Computed values

* Pb3GeO5 (space group P21): HSEsol net magnetic moment μ 0.0 μ_B/atom
* Hf2N2S (space group P-3m1): HSE06 calculated electronic band gap 1.8 eV
* Ga2InLa2 (space group Cmmm): a learned potential, Reuss's bound at 300 K, on a structure that the potential relaxed and DFT didn't Reuss-averaged bulk modulus B_R at 300 K (ML potential) 53.6 GPa
* Cu3Ti2 (space group P4/nmm): PBEsol (remark: the magnetic order is undecided) net magnetic moment μ 0.0 μ_B/atom